At the HSE06 level, oxygen incorporated on the nitrogen sublattice neighboring carbon incorporated on the silicon sublattice in beta-silicon nitride (charge 0, spin 1/2, on the N site with 3 Si at a mean 1.73 Å, about Cs symmetry, nucleus: C with 3 N at 1.44 to 1.46 Å, part of the defect and with the most spin) shows an A_iso(¹³C) of 203 MHz, a b(¹³C) (where A∥ = a + 2b) of 74.4 MHz, a Voronoi atomic spin population ρ of 0.643 electrons, a spin-up minus spin-down s occupation in the atom's PAW sphere of 0.040 electrons and an atomic p spin population ρp (PAW sphere) of 0.382 electrons.